Calculated properties

Ti27S52 [C2]; r2SCAN+rVV10; heat of formation -1.52 eV atom⁻¹
chromium vanadium fluoride (CrV₅F₂₄) [P1̄, No. 2], (012̄) surface plane; r2SCAN+rVV10; semilocal electron affinity χ = E_vac − EC 8.03 eV; ionisation energy I at the semilocal level 8.51 eV
Ca12Si3O16(OH)4 [P-4]; r²SCAN; heat of formation -2.93 eV atom⁻¹
ThGeTe [I4/mmm, No. 139]; r²SCAN; shear modulus of elasticity 46 GPa; E 115 GPa